When the (101) surface of Rb2TeAt6 [I4/m, no. 87] (slab thickness = 6.7 Å) is calculated with MS1, the conduction band minimum below the vacuum level is 4.02 eV.
We ran BEEF-vdW on the (100) surface of MgAg2TiS4 [I-4, no. 82] (slab thickness = 14.1 Å) and found that its conduction band minimum below the vacuum level is 5.00 eV.
When the (11-20) surface of ordered In0.25Al0.75N [R3m, no. 160] (slab thickness = 8.0 Å) is calculated with DFT-LDA, the conduction band minimum below the vacuum level is 4.24 eV.
When the (10-10) surface of Al3As2Sb [P63mc, no. 186] (slab thickness = 7.1 Å) is calculated with r²SCAN+rVV10, the conduction band minimum below the vacuum level is 3.83 eV.
We ran GGA-PBEsol on the (11-20) surface of lanthanum lutetium oxide (LaLuO3) [P3m1, no. 156] (slab thickness = 5.6 Å) and found that its conduction band minimum below the vacuum level is 1.44 eV.
We ran HSE06 hybrid DFT on the (110) surface of HgGeSe [Pmn21] (9.9 Å film) and found that its conduction band minimum below the vacuum level is 4.16 eV.
We ran DFT-LDA on the (010) surface of CuIn2Se3Cl [Cm] (8.2 Å film) and found that its conduction band minimum below the vacuum level is 4.64 eV.
When the (11-20) surface of InAl2PSb2 [P3m1] (4.3 Å film) is calculated with r²SCAN+SOC, the conduction band minimum below the vacuum level is 3.62 eV.
When the (11-20) surface of UBi2O6 [P-3m1, no. 164] (slab thickness = 7.7 Å) is calculated with r2SCAN meta-GGA, the conduction band minimum below the vacuum level is 3.88 eV.
We ran HSE06 hybrid DFT on the (100) surface of CuBiS2 [Fdd2, no. 43] (slab thickness = 9.5 Å) and found that its conduction band minimum below the vacuum level is 3.46 eV.
We ran GGA-PBEsol on the (100) surface of ordered Sr0.5Ca0.5Te2 [P4/nbm, no. 125] (slab thickness = 3.4 Å) and found that its conduction band minimum below the vacuum level is 3.85 eV.
We ran DFT-LDA on the (010) surface of RbAgHgSe2 [C2/m] (8.8 Å film) and found that its conduction band minimum below the vacuum level is 3.03 eV.
When the (010) surface of Si3Ge2Sn [Cm, no. 8] (H-terminated 4.0 Å slab) is calculated with sX-LDA, the conduction band minimum below the vacuum level is 3.03 eV.
When a neutral W-on-Te antisite in a sheet of WSTe (48-atom cell) is calculated with r²SCAN+rVV10 (remark: doubtful), the conduction band minimum below the vacuum level is 4.98 eV.
When the (010) surface of HgZnSeTe [Pmn21] (8.7 Å film) is calculated with optPBE-vdW, the conduction band minimum below the vacuum level is 4.26 eV.
We ran r2SCAN meta-GGA on a (11-20) slab of KIrS2 (approximately 11 Å thick, indexed in the unit cell of the ordered structure) and found that its conduction band minimum below the vacuum level is 2.80 eV.